Computed values

Crystal, Symmetry, Case, Theory, Remark, Result
CH2OH on PF3/Mo(110) at a precoverage of 3.6 PF3/nm², -, in-plane cell area 1.12 nm², optB88-vdW//rev-vdW-DF2, the same calculation in rev-vdW-DF2 missed its lab check on clean surfaces, "ΔE_form with CH4, H2O and H2 gases as the energy reference 0.21 eV; weakening of adsorption relative to the clean surface (positive if weaker) -0.27 eV"
H_i near the HfO2/InP(001) interface with In termination, -, "1.3 Å into the InP from interface 2, the lower cation-terminated (001) face of InP against HfO2, bonded to 1 O at charge +1, bonded to 1 Hf + 1 In at charge -1, Fermi level at the VBM of InP, against H2 molecules", DFT-HSE06, one site in one model; not checked against measurements, formation energy of the 0 charge state 1.70 eV
CH3CNC(CH2)CH2 adsorbed on Co/Si-terminated CoSi2(110), -, -, RPBE//rev-vdW-DF2, the same calculation in rev-vdW-DF2 missed its lab check; the surface itself rearranges, "ΔE_form with CH4, NH3 and H2 gases as the energy reference 6.65 eV"
"SiI3 at Ni-terminated Ni2Si(100) (δ phase, b < a < c axis convention) precovered by 13.4 Si per nm²", -, in-plane cell area 1.05 nm², optB88-vdW//rev-vdW-DF2, the same calculation in rev-vdW-DF2 missed its lab check on clean surfaces; the surface itself rearranges, "ΔE_form with HI, SiH4 and H2 gases as the energy reference -3.66 eV"
atomic H adsorbed on Ir(111) precovered with 2.9 I per nm², -, 1.03 nm² cell, RPBE//rev-vdW-DF2, the same calculation in rev-vdW-DF2 missed its lab check on clean surfaces, formation energy E_f with respect to gaseous H2 -0.32 eV; weakening of adsorption relative to the clean surface (positive if weaker) 0.06 eV
O(ads) on Rh(211) precovered with acac (C5H7O2) at 1.7 ligands/nm², -, "1.78 nm² cell, acac: acetylacetonate", optB88-vdW//rev-vdW-DF2, the same calculation in rev-vdW-DF2 missed its lab check on clean surfaces, formation energy with H2O(g) and H2(g) as reference states 0.00 eV
NH adsorbed on Al/Ni-terminated NiAl(110) precovered with 7.5 Al(CH3) per nm², -, 0.94 nm² cell, RPBE//rev-vdW-DF2, the same calculation in rev-vdW-DF2 missed its lab check on clean surfaces; an adsorbed state may be short-lived, formation energy with NH3(g) and H2(g) as reference states 0.92 eV; weakening of adsorption relative to the clean surface (positive if weaker) 0.74 eV
interstitial Na near the a-SiO2/a-InGaZnO4 interface, -, "1.7 Å into the amorphous SiO2 from interface 2, bonded to 5 O at charge +1, Fermi level at the VBM of amorphous InGaZnO4, against bcc Na", DFT-HSE06, one site in one model; a hybrid's energy for a metal is a doubtful reference; not checked against measurements, formation energy of the +1 charge state -4.82 eV
interstitial O near the interface of SiO2 on the polar faces of 4H-SiC, -, "2.2 Å into the 4H-SiC from interface 2, the C face, (000-1), of 4H-SiC against SiO2, bonded to 3 Si at charge +2, bonded to 1 C + 2 Si at charge -2, Fermi level at the VBM of 4H-SiC, against O2 molecules", HISS, one site in one model; includes a wider rearrangement of the stack; involves a charge that breaks a bond of the interface's own; the defect moves or rebonds away from this site; its depth differs with its charge; not checked against measurements, formation energy of the +1 charge state -2.43 eV
O-vacancy defect near the interface of an amorphous La2O3 film on amorphous SiO2, -, "3.1 Å into a-La2O3 from interface 1, 4 La neighbors, E_F = E_VBM(a-La2O3), O2 molecule reference", HISS, one site in one model; not converged with the cell's size; not checked against measurements, formation energy of the -2 charge state 16.46 eV
H_i close to the Ge(111)–GeO2 boundary, -, "1.2 Å into the amorphous GeO2 from interface 1, bonded to 1 O at charge +1, bonded to 1 O at charge -1, Fermi level at the VBM of Ge, against H2 molecules", DFT-HSE06, "one site in one model; the H stays a proton, with its electrons on the stack's own atoms; not checked against measurements", formation energy of the 0 charge state 0.52 eV; formation energy of the -1 charge state 0.96 eV
atomic H adsorbed on Ni/Si-terminated NiSi(111) precovered with 1.9 Me-amd per nm², -, "1.54 nm² cell, Me-amd: N,N'-dimethylacetamidinate", optB88-vdW//rev-vdW-DF2, the same calculation in rev-vdW-DF2 missed its lab check on clean surfaces; the search may have missed a lower arrangement of the layer, formation energy E_f with respect to gaseous H2 -0.56 eV
H adatom on Ru(0001) precovered with 23.6 B atoms per nm², -, in-plane cell area 1.02 nm², r²SCAN+rVV10//rev-vdW-DF2, the same calculation in rev-vdW-DF2 missed its lab check on clean surfaces; the layer has a lower arrangement that the search missed; the search may have missed a lower arrangement of the layer, formation energy E_f with respect to gaseous H2 -0.70 eV; weakening of adsorption relative to the clean surface (positive if weaker) 0.02 eV
interstitial H near the interface of HfO2 on Si(001), -, "0.6 Å into the amorphous HfO2 from interface 2, the lower (001) face of Si against HfO2, bonded to 1 O at charge +1, bonded to 1 Si at charge -1, Fermi level at the VBM of Si, against H2 molecules", HISS, one site in one model; not checked against measurements, formation energy of the +1 charge state -0.70 eV; formation energy of the 0 charge state 1.25 eV; formation energy of the -1 charge state 1.31 eV
CH3CH(CH3)NCHCHNC(CH3)CH3 surface species on a Ni2Al3(10-11) slab with aluminum termination, -, -, r²SCAN+rVV10//rev-vdW-DF2, the same calculation in rev-vdW-DF2 missed its lab check, "ΔE_form with CH4, NH3 and H2 gases as the energy reference 5.78 eV"
CH3C(C)CH adsorbed on θ-CuAl2(101) (Al/Cu-terminated), -, -, RPBE//rev-vdW-DF2, the same calculation in rev-vdW-DF2 missed its lab check, formation energy with CH4(g) and H2(g) as reference states 5.76 eV
SiIN(CH3)2* on tetragonal MoSi2(110) (Mo/Si termination), -, -, rev-vdW-DF2, "this method missed its lab check; an adsorbate has partly split; some starts fell apart, so it may be short-lived", "E_f vs. CH4(g), NH3(g), SiH4(g), HI(g) and H2(g) -1.19 eV"
interstitial O near the a-Al2O3/a-In3GaZn2O8 interface, -, "0.3 Å into the amorphous Al2O3 from interface 1, bonded to 3 Al at charge 0, bonded to 3 Al + 1 In at charge -2, Fermi level at the VBM of amorphous In3GaZn2O8, against O2 molecules", DFT-HSE06, one site in one model; not checked against measurements, formation energy of the -2 charge state 5.03 eV
O interstitial in amorphous In-Ga-Zn-O (In:Ga:Zn = 2:1:2), -, "relative to (1/2)O2 with E_F at the CB minimum, site whose relaxed q = 0 state is a peroxy group, bonds in Å: first O to Zn 2.00 and In 2.14, second O to Zn 1.93 and In 2.27", DD-PBE0, "a learned potential made the glass; not checked against measurements, and a related check on crystals missed; one site in one model; includes a lasting rearrangement of the glass", energy required to form the defect in charge state -2 -0.77 eV
O_i close to the Si(111)–SiO2 boundary, -, "6.2 Å into a-SiO2 from interface 1, 2 Si neighbours at q = 0, 2 Si neighbours at q = -2, E_F = E_VBM(Si), vs. O2 molecules", DFT-HSE06, one site in one model; includes a wider rearrangement of the stack; not converged with the cell's size; its depth differs with its charge; not checked against measurements, formation energy of the -2 charge state 2.29 eV
SiO2/Ge(001) interface with a nearby oxygen vacancy, -, "2.8 Å into the amorphous SiO2 from interface 2, at a site bonded to 2 Si, Fermi level at the VBM of Ge, against O2 molecules", HISS, one site in one model; not checked against measurements, formation energy of the +1 charge state 7.45 eV; formation energy of the 0 charge state 5.80 eV
Mo3Al, Pm-3n, neutral Mo vacancy, PBEsol on r²SCAN geometries, not checked against measurements, E_form vs. elemental bulk Mo 3.35 eV
W replacing Hf near the interface of amorphous HfO2 on a single WSe2 layer, -, "2.7 Å into the amorphous HfO2 from interface 1, at a site bonded to 7 O, Fermi level at the VBM of monolayer WSe2, against bcc W and hcp Hf", HSE06+D3(BJ), one site in one model; a hybrid's energy for a metal is a doubtful reference; not checked against measurements, formation energy of the +2 charge state 4.81 eV; formation energy of the +1 charge state 5.38 eV; formation energy of the 0 charge state 6.77 eV
SiHCH3* on Si/Ti-terminated Ti5Si3(0001), -, -, rev-vdW-DF2, this method missed its lab check; the program warned about an electronic state, "ΔE_form with CH4, SiH4 and H2 gases as the energy reference -1.16 eV"
silicon monovacancy near the interface of HfSiO4 with the (001) face of silicon, -, "depth 3.1 Å into Si measured from interface 1, the upper Si(001) face facing HfSiO4, site bonded to 4 Si, Fermi energy at the Si VBM, μ_Si referenced to Si", HISS, one site in one model; includes a wider rearrangement of the stack; the defect moves or rebonds away from this site; not checked against measurements, formation energy of the 0 charge state 2.61 eV; formation energy of the -1 charge state 4.31 eV
"near-interface Ge vacancy, SiO2 on relaxed (001) Si0.25Ge0.75", -, "E_F at the VBM of Si0.25Ge0.75, vs. Ge, 4.7 Å into the Si0.25Ge0.75 from interface 2, site bonded to 3 Ge + 1 Si", HISS, one site in one model; includes a wider rearrangement of the stack; not checked against measurements, formation energy of the 0 charge state 3.83 eV
H interstitial near the Al2O3/In0.5Ga0.5As(110) interface, -, "0.3 Å into the amorphous Al2O3 from interface 2, the lower (110) face of In0.5Ga0.5As against Al2O3, bonded to 1 As at charge +1, bonded to 1 As at charge -1, Fermi level at the VBM of In0.5Ga0.5As, against H2 molecules", DFT-r2SCAN, one site in one model; not checked against measurements, formation energy of the +1 charge state -0.20 eV; formation energy of the 0 charge state 0.19 eV
cyclo[C(CH)CCCHCH] on the Al-terminated D0₂₃-ZrAl3 (110) facet, -, -, rev-vdW-DF2, this method missed its lab check, formation energy with CH4(g) and H2(g) as reference states 7.01 eV
H_ad on the Al-terminated Al3Ta(110) slab already carrying 6.5 I adatoms per nm², -, in-plane cell area 1.4 nm², r²SCAN+rVV10//rev-vdW-DF2, the same calculation in rev-vdW-DF2 missed its lab check on clean surfaces; the surface itself rearranges; the layer rearranges into a lower form than its reference, formation energy E_f with respect to gaseous H2 -0.24 eV; weakening of adsorption relative to the clean surface (positive if weaker) -0.29 eV
CHCC* on Hf/N-terminated HfN(100), -, -, rev-vdW-DF2, this method missed its lab check, formation energy with CH4(g) and H2(g) as reference states 4.61 eV
interstitial In near the a-Al2O3/a-InGa3Zn2O8 interface, -, "3.8 Å into the amorphous InGa3Zn2O8 from interface 1, bonded to 5 O at charge +3, Fermi level at the VBM of amorphous InGa3Zn2O8, against tetragonal In", DFT-r2SCAN, one site in one model; includes a wider rearrangement of the stack; the defect moves or rebonds away from this site; not converged with the cell's size; not checked against measurements, formation energy of the +3 charge state -4.71 eV
TaCp2 adsorbed on N-terminated ε-TaN(10-11), -, -, optB88-vdW//rev-vdW-DF2, the same calculation in rev-vdW-DF2 missed its lab check, formation energy w.r.t. Ta(s) + CH4(g) + H2(g) 7.76 eV